At the PBEsol on HSE06 geometries level, P on Al's site in alpha-Al2O3 (R-3c) (charge +1, spin 1/2, about C3 symmetry, nucleus: Al with 6 O at 1.83 to 1.97 Å, 3.67 Å from the atom with the most spin, mean of 3 alike) (remark: this charge is never the stable one; the isotropic part lacks core polarization) shows an isotropic component of the aluminum-27 hyperfine interaction of 7.19 MHz and a b(²⁷Al) = (A∥ − A_iso)/2 of 0.93 MHz.